Calculated properties

Calculations on polar orthorhombic (Pca21) Hf0.5Zr0.5O2 with Mg on 3.12% of the cation sites and compensating vacancies on 1.56% of the O sites ((001) film at +1% biaxial strain, one quasi-random Zr16Hf15MgO63 cell, uniform polarization reversal with the polar and spacer layers swapping roles) with HSE06 on r²SCAN+rVV10 geometries yield a calculated band gap (at the transition state) of 5.19 eV. With r²SCAN, we obtain for a vacancy of Hf next to interstitial H in HfO2 (Pca21) (charge -1, C1 symmetry, local vibrational mode: the highest of 3, mainly a stretch of O-H) a vibrational frequency in the harmonic approximation of 3510 1/cm, a harmonic frequency with the defect's H replaced by D of 2555 1/cm and a harmonic vibrational frequency with ¹⁸O substituted for ¹⁶O at an O site 0.98 Å from the defect H atom of 3499 1/cm. With PBEsol on HSE06 geometries, we obtain for Cl on O's site next to Li on Ga's site in β-Ga2O3 (C2/m) (charge +1, spin 1, on the Ga site with 4 O at a mean 1.84 Å and the O site with 3 Ga at a mean 1.91 Å, about Cs symmetry, nucleus: O with 1 Li at 1.84 Å and 2 Ga at 1.89 to 1.99 Å, with the most spin, mean of 2 alike) a Fermi contact hyperfine coupling a_iso of ¹⁷O of -16.9 MHz, an axial component of the ¹⁷O hyperfine tensor, (A∥ − A_iso)/2 of -46.1 MHz, a ¹⁷O nuclear quadrupole coupling e²Qq/h of -7.57 MHz and a N↑ − N↓ in the atom's Voronoi cell of 0.603 electrons. Calculations on the sulfur vacancy with an added oxygen atom near the interface of amorphous SiO₂ deposited on monolayer MoS₂ (1.5 Å inside the MoS₂ monolayer, measured from interface 1) with HSE06+D3(BJ) (remark: one site in one model; shallow levels aren't counted) yield a stable charge state across the band gap of monolayer MoS₂ of 0.00 e. Calculations on the reaction O-Zr(C5H5)(NMe2)2* → O-ZrH(C5H5)(NMe2)* + MeN=CH2 (β-hydride elimination; following O-H* + ZrCp(NMe2)3 → O-Zr(C5H5)(NMe2)2* + HNMe2; the grafted Zr is bonded to two O of the surface) on monoclinic ZrO₂(-111) ALD starting surface with 4.5 bridging hydroxyls (OH) per nm² (1.33 nm² slab cell) with ωB97M-V//r²SCAN+rVV10 (remark: not checked against measurements) yield a reaction energy to the separated products of 1.81 eV, a reaction energy ΔE before by-product desorption, products adsorbed of 0.91 eV and an energy required to desorb the gaseous product of 0.90 eV. With RPBE, we obtain for an ordered substitutional alloy with Al occupying 1/8 of the In sites in InP (No. 216) (F-43m In₇AlP₈ cell, zero net charge, [111] tensile loading, transverse and shear stresses relaxed) a Cauchy stress at 15% tensile strain of 9.78 GPa, a Cauchy stress at 16.2% tensile strain of 9.68 GPa and a Cauchy stress at 17.5% tensile strain of 9.36 GPa. With HSE06-D3(BJ)//r²SCAN+rVV10 with a ωB97M-V cluster correction, we obtain for the reaction O-SiH(NMe2)2* + OH → O-SiH(NMe2)(NMeCH2)* + H2O (hydrogen abstraction by a radical; following O-H* + SiH(NMe2)3 → O-SiH(NMe2)2* + HNMe2; the grafted Si is bonded to one O of the surface) on (101) surface of α-cristobalite SiO₂ with 4.9 Q³ silanols per nm² (periodic cell with a 1.63 nm² cross section) (remark: not checked against measurements; an electron probably moves, or a bond changes, on adsorption; the surface has already gained unpaired spins) an adsorption energy prior to reaction (negative values indicate binding) of -1.47 eV. Calculations on Ge on the N site (Ge_N) in TiTaN₂ (No. 141) (ordered phase of the alloy) with optB86b-vdW on r²SCAN geometries (remark: not checked against measurements) yield a solution energy of Ge relative to bulk Ge and N₂ of 6.59 eV. With r²SCAN, we obtain for an O atom (bonded to 3 In; 3.63 Å from the defect) at an O vacancy (charge +2; the missing O was bonded to 3 In and 1 Ga; nearest metals In at 2.0 Å, In at 2.0 Å, Ga at 2.2 Å, In at 2.6 Å and Ga at 3.7 Å) in a-In-Ga-O (cation ratio In:Ga = 3:1) (remark: not checked against measurements; a learned potential made the glass; without the cell's charged background, about 0.2 eV higher per unit of positive charge; with the core hole its sign may differ) an O 1s binding energy shift without final-state effects, relative to the O average in the defect-free film of -0.65 eV and an initial-state O 1s core-level shift (CLS) from the same atom's binding energy in the pristine structure of -0.11 eV. With HISS, we obtain for near-interface O vacancy in SiO₂/Si(001) (at a depth of 3.1 Å in amorphous SiO₂ from interface 2, 2-fold coordinated by Si) (remark: one site in one model; the carrier is trapped on other atoms nearby; its rebonding leaves an atom further out short of a bond; the defect moves or rebonds away from this site; not converged with the cell's size; the same calculation in HSE06 missed its lab check) an effective correlation energy U (negative for negative-U behavior), charge state +1 of -0.61 eV. Calculations on an ordered monolayer of the thiol C6H6S (R-SH → RS* + ½ H2, R = phenyl) on clean ZrN(100) (coverage 4.77 molecules nm⁻², 2 per surface cell) with r²SCAN+rVV10 on rev-vdW-DF2 geometries (remark: not checked against measurements) yield an energy change per molecule on reaction of the gas with the uncoated surface (negative if energy is released) of -2.25 eV and a work function of the surface without the monolayer of 2.31 eV. Calculations on C diffusion along the Σ7 (111) twist grain boundary in fcc Cu with RPBE (remark: the same calculation in r2SCAN missed its lab check) yield a relative stability of substitutional C (energy above the lowest-energy C state there) of 0.82 eV and an energy of the C interstitial relative to the lowest-energy C configuration there of 0.00 eV.